{"formula": "tetragonal Rb2ZnGeTe4", "sg": "I-42m", "xc": "r²SCAN+rVV10", "B_0 [GPa]": 22}
{"formula": "orthorhombic Y2ZrN", "sg": "Immm", "xc": "r²SCAN", "magnetization M [μB/atom]": 0.00}
{"formula": "arsenopyrite-type iridium pernitride", "xc": "HSE", "calculated lowest direct bandgap [eV]": 1.75, "calculated band gap with SOC [eV]": 1.10}
{"formula": "monoclinic TaPd7", "sg": "C2/m", "xc": "r²SCAN", "atomic volume [A^3/atom]": 15.1}